Calculated properties

rev-vdW-DF2 run on CH3OH(ads) → CH2OH(ads) + H(ads) on Ru(0001) with 2.9 nm⁻² of preadsorbed trimethylenemethane, 1.02 nm² cell, tmm: trimethylenemethane (remark: this method missed its lab check on clean surfaces' barriers; it binds differently on the clean surface) finished: transition-state destabilization relative to the clean surface, both energies referenced to the gas (positive = less stable) = 0.64 eV
RPBE//rev-vdW-DF2 run on reaction MoCp(CO)2(NO)* → MoCp(CO)2* + NO* on Mo(321) precovered with 10.8 O per nm², 1.67 nm² cell (remark: the clean surface's value is doubtful) finished: transition-state destabilization relative to the clean surface, both energies referenced to the gas (positive = less stable) = 3.58 eV